DFT results

* SnGeSe2 in Pmc21, +2% uniaxial strain along [100], other dimensions held: GLLB-SC hole mass (harmonic mean over directions) 0.439 m_e
* monoclinic SnGe4SeTe4 in Cm, #8: r2SCAN+rVV10 hole mass (harmonic mean over directions) 0.174 m_e